Calculated properties

optB88-vdW predicts that neutral antisite La on the Pt sublattice (La_Pt) (site 1 of 3) in tetragonal GeLa2Pt4Si3 (space group P-4m2) (30-atom cell, from the pure elements) (remark: doubtful: it includes the strain energy of another functional's geometry) has an E_form of 2.94 eV. HSE06 gives monoclinic AsMnS4 (space group C2/m) (remark: doubtful: it includes the strain energy of another functional's geometry) a formation enthalpy of -0.24 eV atom⁻¹.